{"formula": "CdSb2", "sg": "#92", "xc": "r2SCAN, on the structure from r2SCANh, of the electrons alone, at long wavelengths", "n_r2SCAN": 3.483, "r²SCAN-calculated refractive index anisotropy Δn": 0.121}
{"formula": "Cd2Cs2MgTe4", "sg": "#62", "case": "temperature: 300", "xc": "r2SCAN+rVV10", "lattice thermal conductivity along [001] at room temperature obtained by solving the BTE with r2SCAN force constants [W/mK]": 0.35}
{"formula": "BaLaS4Sc2Se2Tl", "sg": "#9", "xc": "HSE06", "calculated energy band gap [eV]": 2.25}
{"formula": "In4P2Te3", "sg": "#44", "case": "(110)-oriented surface", "xc": "r2SCAN+rVV10", "surface energy γ [J m-2]": 0.54}
{"formula": "Be2Se3Zn", "sg": "#156", "xc": "r2SCAN+rVV10", "mass density [g/cm3]": 4.71, "decomposition energy ΔEd (compound minus competing phases) [meV/atom]": 37, "E_coh [eV per atom]": 3.79}
{"formula": "AuCaSn", "sg": "#216", "case": "(310)-oriented surface", "xc": "r2SCAN", "surface energy γ [J m-2]": 0.85}
{"formula": "O8W3Zn2", "sg": "#198", "xc": "r2SCAN+U", "mean atomic volume [Å³/atom]": 11.6}
{"formula": "rhombohedral barium titanium oxide", "sg": "#160", "xc": "PBEsol", "lowest eigenvalue of the piezoelectric strain tensor d_3jk (field along polar axis 3) [pC/N]": 6.3, "maximum thickness-shear electromechanical coupling coefficient k² [%]": 74.4, "maximum e31,f [C/m²]": 12.06, "maximum energy harvesting figure of merit e31,f²/ε [GPa]": 95.2}
{"formula": "Nb3O8V3", "sg": "#11", "case": "gap: HSE06, wavelength: 1550, thickness: 500", "xc": "r2SCAN+U with independent particles and HSE06's gap", "variation of the optical absorption onset with polarisation [eV]": 0.32, "α(1550 nm) [per μm]": 0.00, "photovoltaic efficiency limit for an absorber thickness of 500 nm [%]": 22.7, "high-frequency dielectric constant ε∞ in the independent-particle approximation": 9.01}
{"formula": "AlCuLi2Si2", "sg": "#115", "case": "spin-orbit: if heavy", "xc": "anisotropic Eliashberg theory in r2SCAN", "superconducting transition temperature from anisotropic Eliashberg theory in r2SCAN, including any correction for spin-orbit coupling [K]": 0.1}
{"formula": "CMo2Tc2", "sg": "#166", "xc": "r2SCAN", "shear elastic modulus [GPa]": 115, "modulus of elasticity [GPa]": 305}
{"formula": "Br4MoTl", "sg": "#14", "case": "temperature: 300", "xc": "r2SCAN", "remark": "without scattering by spins", "maximum directional lattice thermal conductivity at room temperature from the Boltzmann transport equation with r2SCAN [W/mK]": 0.28, "κL (avg., isotopically pure, 300 K, r2SCAN-BTE) [W/mK]": 0.19, "κ_lat along the a axis at room temperature from the phonon Boltzmann equation in r2SCAN [W/mK]": 0.14, "κph(300 K) parallel to b from the Peierls–Boltzmann equation at the r²SCAN level [W/mK]": 0.28, "lattice thermal conductivity along [001] at room temperature obtained by solving the BTE with r2SCAN force constants [W/mK]": 0.14}